First-principles data

Formula; Case; Method; Remark; Result
α-cristobalite SiO2(101) surface with a single-silanol density of 4.9 nm⁻²; reaction O-H* + SiMe3Cl → O-SiMe3* + HCl (first ligand exchange), 1.63 nm² cell; transition-state theory on r2SCAN+rVV10; this method missed its lab check on barriers; "log10 of the rate of crossing the barrier in s⁻¹ (from the gas at 1 Torr, per free site, 100 °C) -7.0; log10 of the rate of crossing the barrier in s⁻¹ (from the gas at 1 Torr, per free site, 200 °C) -5.5; log10 of the rate of crossing the barrier in s⁻¹ (from the gas at 1 Torr, per free site, 300 °C) -4.4; log10 of the rate of crossing the barrier in s⁻¹ (from the gas at 1 Torr, per free site, 400 °C) -3.7; log10 of the rate constant of crossing the barrier in s⁻¹ (from the adsorbed state, 100 °C) -2.3; log10 of the rate constant of crossing the barrier in s⁻¹ (from the adsorbed state, 200 °C) 0.6"
Si(100) 2×1 with both atoms of every dimer bearing one H; "etch step H2O2(g) → H2O (near the surface, with no covalent bond to it) + O (on its neighbour Si and a further Si), with the surface's Si-Si parted (the first reaction of H2O2 near the Si-Si back bond of (*Ge)(*Si)(*SiH)SiH; Ge in place of one of the site's Si neighbours), 1.18 nm² cell"; transition-state theory on RPBE//r2SCAN+rVV10; "r2SCAN+rVV10 missed its lab check on barriers; another bond may react more easily"; "log10 of the rate of crossing the barrier in s⁻¹ (from the gas at 1 Torr, per free site, 25 °C) -14.8; log10 of the rate of crossing the barrier in s⁻¹ (from the gas at 1 Torr, per free site, 250 °C) -7.5; log10 of the rate of crossing the barrier in s⁻¹ (from the gas at 1 Torr, per free site, 600 °C) -3.3"